{"formula": "Al3Sc", "sg": "Pm-3m, cubic", "case": "S_i", "xc": "DFT (r2SCAN)", "remark": "not checked against measurements; a host atom left its site as it relaxed; may not be converged with the cell's size", "formation energy above that of the most favorable S site, at the Al-rich extreme where the formation energy of a native defect falls to zero [eV]": 1.73, "formation energy above that of the most favorable S site, at the Sc-rich extreme where the formation energy of a native defect falls to zero [eV]": 2.12, "defect formation energy relative to the lowest-energy S site, with chemical potentials halfway between their extremes [eV]": 1.69}
{"formula": "amorphous multicomponent oxide with In, Ga and Zn cations in a mole ratio of 4:1:1", "case": "In atom (with a share of the trapped electrons; neighbours O at 2.13, 2.18, 2.25 and 2.30 Å; nearest metal In at 2.84 Å; 4.41 Å from the defect) at interstitial H (charge -1; as a hydroxyl; nearest metals In at 2.4 Å, In at 2.5 Å, In at 2.8 Å, In at 2.9 Å and In at 2.9 Å)", "xc": "DFT (r2SCAN)", "remark": "not checked against measurements; a learned potential made the glass; it may ionize in a larger cell; metals trap two of the electrons, and in HSE06 such forms are almost never as stable as charge +1; includes a lasting rearrangement of the glass; without the cell's charged background, about 0.2 eV higher per unit of positive charge; with the core hole its sign may differ", "initial-state In 1s core-level binding energy shift relative to the In average in the defect-free film [eV]": 0.43, "change in the atom's initial-state In 1s binding energy on introducing the defect [eV]": 0.37}
{"formula": "polar orthorhombic (Pca21) Hf0.5Zr0.5O2 with La on 6.25% of the cation sites and compensating vacancies on 1.56% of the O sites", "case": "clamped to the polar phase's (001) plane at 0% biaxial strain, in its own lowest orientation, one quasi-random Hf15Zr15La2O63 cell", "xc": "DFT (LDA)", "remark": "not checked against measurements", "relative energy with respect to the ferroelectric Pca2_1 film [meV per formula unit]": 0.0}
{"formula": "gas-phase reaction WO2I2 + SiH4 → WO2HI + SiH3I", "xc": "CCSD(T)//PBE0-D3(BJ)", "remark": "not checked against measurements", "reaction enthalpy at 298 K [kJ mol⁻¹]": 61.7}
{"formula": "MoO2Cl2 on H-terminated Si(111), all top-layer Si dangling bonds capped by H", "case": "coverage 0.87 per nm², reacted: split into MoOCl2 (on H and Si) and O (on Si), 1 Mo-O bond opened", "xc": "HSE06-D3//r2SCAN+rVV10", "remark": "not checked against measurements; other products may be lower", "reactive adsorption energy relative to the gas-phase molecule (negative = exothermic) [eV]": -0.95}
{"formula": "w-AlN", "case": "Ta_Al, charge +2, no free-carrier scattering, 1e20 defects/cm³, averaged over directions", "xc": "HSE06 (partly with r2SCAN force constants) + T-matrix and Boltzmann transport", "remark": "the same calculation in r2SCAN missed its lab check on dopants that give free carriers", "LTC at room temperature with the defect modelled solely by its mass difference ΔM [W m⁻¹ K⁻¹]": 122}
{"formula": "dissociative ionization of gas-phase GaH2(AsH3) by electron impact to give GaH(AsH3)⁺ + H + 2e⁻", "xc": "r2SCAN-D4//ωB97X-D3(BJ)", "remark": "not checked against measurements", "thermodynamic threshold (T = 0 K) [eV]": 9.31}
{"formula": "bare monoclinic HfO2(001)", "case": "etch step HF(g) → F (on 2 Hf) + H (on 1 O) (HF splitting its H-F bond, starting over Hf and O), 1.06 nm² cell", "xc": "r2SCAN+rVV10", "remark": "not checked against measurements; the surface is metastable, as it has a lower form", "reaction energy relative to the separated reactants [eV]": -1.87}